Compound & Case & Theory & Remark & Result \\
\hline
amorphous SiO2 of ordinary density, built by bond switching & one Ar atom, at one cell's bottleneck, in a ring of 7 Si and 7 O atoms, centred 2.22 Å from the nearest atom of the undisturbed glass, closest contact Ar to O 2.62 Å, at the transition state & r2SCAN+rVV10 & the glass is a bond-switching model & Bader charge on Ar -0.01 e; maximum atomic displacement of the glass 0.40 Å; glass-network distortion energy ΔE$_{dist}$ 0.40 eV \\
a-C:H with 36 at.% H (modeled as C$_{96}$H$_{54}$) & one Ar atom, site of lowest insertion energy in one supercell, nearest atom of the unperturbed glass 2.64 Å from its center, tightest contact Ar–H 2.68 Å, thermal motion neglected & r2SCAN+rVV10 & the glass is a bond-switching model & Bader charge on Ar -0.02 e; maximum atomic displacement of the glass 0.04 Å; glass-network distortion energy ΔE$_{dist}$ 0.00 eV \\
porous organosilicate glass (SiCOH) with a CH3:Si ratio of 2:3 (Si$_{27}$C$_{18}$O$_{45}$H$_{54}$ model) & one Ar atom, at the transition state in the bottleneck of one simulation cell, centered 3.16 Å from the nearest atom of the unperturbed glass, shortest contact Ar···H 3.19 Å & r2SCAN+rVV10 & the glass is a bond-switching model; the top is approximate, as no saddle converged & Bader charge on Ar 0.00 e; maximum atomic displacement of the glass 0.08 Å; glass-network distortion energy ΔE$_{dist}$ 0.00 eV \\
sp²-bonded amorphous BN & one Ar atom, site of lowest insertion energy in one supercell, nearest atom of the unperturbed glass 3.17 Å from its center, tightest contact Ar–B 3.17 Å, thermal motion neglected & r2SCAN+rVV10 & the glass is a bond-switching model & Bader charge on Ar -0.01 e; maximum atomic displacement of the glass 0.01 Å; glass-network distortion energy ΔE$_{dist}$ 0.00 eV \\
B- and P-doped silica glass with B:P:Si = 3:2:14 (simulated as Si$_{28}$B$_{6}$P$_{4}$O$_{75}$) & one Ar atom, site of lowest insertion energy in one supercell, nearest atom of the unperturbed glass 2.93 Å from its center, tightest contact Ar–O 3.09 Å, thermal motion neglected & r2SCAN+rVV10 & the glass is a bond-switching model & Bader charge on Ar 0.00 e; maximum atomic displacement of the glass 1.07 Å; glass-network distortion energy ΔE$_{dist}$ 0.05 eV; strain energy remaining after removal of the gas 0.04 eV \\